First-principles data

crystal & space group & functional & splitting of the top two valence bands [eV] \\
\hline
Na2SnGeP2 & P3m1 & r²SCAN+rVV10 & 0.25 \\